Formula	Symmetry	Theory	Result
α-PrB$_3$O$_6$	-	DFT (r2SCAN)	electron effective mass m* 2.40 m_e
Na$_2$Cu$_2$NpSe$_4$	C2/m, no. 12	r²SCAN shifted to the HSE06 gap	computed offset of the absorption onset above the band gap 0.16 eV; direct-transition absorption onset at α = 10 × 10⁴ cm⁻¹ 2.17 eV; optical absorption coefficient for vertical transitions at a wavelength of 589 nm 6.6 per μm; ideal PCE at 0.5 μm absorber thickness (direct transitions only) 26.8 %
BiNiSbO$_6$	P4$_2$nm, no. 102	r²SCAN+U	average nickel spin moment with its induced spin polarisation included 2 μ_B
C$_{34}$H$_{28}$Cl$_4$Cu$_2$N$_2$O$_8$	P$\bar{1}$, no. 2	r²SCAN+rVV10	bulk modulus 12 GPa
TmLuS$_2$Br$_2$	Pmm2, no. 25	r²SCAN+rVV10	formation enthalpy -2.27 eV per atom
Zr$_2$FeSi	Amm2, no. 38	DFT (r2SCAN)	average volume of zirconium atoms by Bader partitioning 15.4 Å3; average volume of iron atoms by Bader partitioning 18.8 Å3; average volume of silicon atoms by Bader partitioning 21.6 Å3
ordered Ga$_{0.75}$Al$_{0.25}$Se	P6$_3$mc, no. 186	r²SCAN+rVV10	energy offset between the first and second valence bands 0.31 eV
YFe2GeC	Cmcm	DFT (r2SCAN)	V/N 14.2 A^3/atom
HgNpO2(TeO3)2	C2/m	r²SCAN+rVV10	nearest-neighbour Np–O distance 1.78 angstrom; nearest-neighbour Te–O distance 1.88 angstrom; nearest-neighbour Hg–O distance 2.06 angstrom
Rb$_2$KGaBi$_2$	Ibam, no. 72	r²SCAN+rVV10	average volume of rubidium atoms by Bader partitioning 35.0 Å3; average volume of potassium atoms by Bader partitioning 24.9 Å3; average volume of gallium atoms by Bader partitioning 22.4 Å3; average volume of bismuth atoms by Bader partitioning 62.1 Å3
ZrSi$_2$O$_6$	C2/c, no. 15	DFT (r2SCAN)	electron effective mass m* 7.90 m_e
Cu$_5$Au$_2$Zn	I4/mmm, no. 139	DFT (r2SCAN)	CIE L* 88; redness (a*) 3; b* (CIELAB color) 11; chroma in the CIE L*a*b* colour space 12
ZrTaCr$_4$	F$\bar{4}$3m, no. 216	DFT (r2SCAN)	N_4d(E$_F$) of Zr in states/(eV·Zr atom) 0.25; N_5d(E$_F$) of Ta in states/(eV·Ta atom) 0.28; N_3d(E$_F$) of Cr in states/(eV·Cr atom) 0.58
Cr2MoO8	Cm	hybrid DFT (HSE06)	largest sphere-integrated Cr moment magnitude 0.81 μ_B; largest sphere-integrated O moment magnitude 0.16 μ_B
Zr$_2$Mn$_3$Si	P6$_3$/mmc, no. 194	DFT (r2SCAN)	maximum spin moment within an atomic sphere 3.25 μ_B; altermagnetic stabilisation energy, min E$_{other}$ − min E$_{AM}$ -68 meV per magnetic atom
C$_7$H$_{11}$N$_3$O$_3$	P$\bar{1}$, no. 2	r²SCAN+rVV10	nearest-neighbour H–O distance 0.98 angstrom; nearest-neighbour H–N distance 1.04 angstrom; nearest-neighbour C–H distance 1.08 angstrom; nearest-neighbour C–O distance 1.27 angstrom; nearest-neighbour C–N distance 1.34 angstrom
TmPtAs	P6$_3$/mmc, no. 194	DFT (r2SCAN)	ρλ product along the least favorable axis 46.0 ×10⁻¹⁶ Ω m²
MnNi4Si	C2/m	DFT (r2SCAN)	maximum spin moment within an atomic sphere 3.36 μ_B
Sc$_5$Co$_2$As	I4/mcm, no. 140	DFT (r2SCAN)	modulus of the arsenic nuclear quadrupole coupling e²Qq/h 44.6 MHz; position of the highest-frequency peak in the arsenic NQR spectrum 22.3 MHz
Gd10S19	P42/n	DFT (r2SCAN)	electron effective mass m* 0.44 m_e
C$_{13}$H$_{11}$ClN$_2$OPt	P$\bar{1}$, no. 2	r²SCAN+rVV10	V/N 9.9 A^3/atom
Sc$_3$Pd$_4$In$_2$	P$\bar{3}$m1, no. 164	DFT (r2SCAN)	imaginary dielectric function ε$_2$ (interband only) at 0.5 eV 96; imaginary dielectric function ε$_2$ (interband only) at 0.75 eV 64; imaginary dielectric function ε$_2$ (interband only) at 1 eV 36; imaginary dielectric function ε$_2$ (interband only) at 1.25 eV 31; imaginary dielectric function ε$_2$ (interband only) at 1.5 eV 16; imaginary dielectric function ε$_2$ (interband only) at 2 eV 10
CaY4S4	C2/m	DFT (r2SCAN)	nearest-neighbour Y–S distance 2.73 angstrom; nearest-neighbour Ca–S distance 2.74 angstrom
CoGa$_2$Se$_4$	P$\bar{3}$m1, no. 164	r²SCAN+rVV10	net magnetization 0.14 μB/atom